{"compound": "elementary step cyclo[CH(SiI2)CHCHCHCH]_ads → Cp_ads + SiI2_ads at the silicon/titanium-terminated Ti5Si3(0001) surface", "method": "rev-vdW-DF2", "remark": "this method missed its lab check; the surface itself rearranges; the program warned about an electronic state", "activation energy from the adsorbed reactant [eV]": 0.89}
{"compound": "the reaction SiH3CH3* → CH3* + SiH3* on Si-terminated tetragonal MoSi2(112) precovered with 1.8 C6H6 per nm²", "system": "1.65 nm² cell", "method": "harmonic transition-state theory on optB88-vdW//rev-vdW-DF2", "remark": "the same calculation in rev-vdW-DF2 missed its lab check on clean surfaces' barriers", "log10(k1/s⁻¹), forward step, T = 200 °C": -7.5, "log10(k1/s⁻¹), forward step, T = 300 °C": -4.3, "log10(k1/s⁻¹), forward step, T = 400 °C": -2.1, "log10(reaction probability per collision from the gas) at 300 °C, site blocking by the layer ignored": -14.8}
{"compound": "the reaction SiH2I2* → SiHI2* + H* on Si-terminated tetragonal WSi2(112) precovered with 6.4 Br per nm²", "system": "1.24 nm² cell", "method": "rev-vdW-DF2", "remark": "this method missed its lab check on clean surfaces' barriers; the surface itself rearranges; the layer has a lower arrangement that the search missed; the layer rearranges into a higher form than its reference, and a lower one may exist", "activation energy from the adsorbed reactant [eV]": 1.73}
{"compound": "P21/c Hf0.5Zr0.5O2 with 6.25% of the cations replaced by Zn and 6.25% by W", "system": "stress-free, one quasi-random Hf14Zr14Zn2W2O64 cell", "method": "r2SCAN+rVV10", "mean BEC of Zn [e]": 2.57, "mean BEC of Hf [e]": 5.22, "mean BEC of Zr [e]": 5.29, "mean BEC of W [e]": 6.83, "mean BEC of O [e]": -2.59}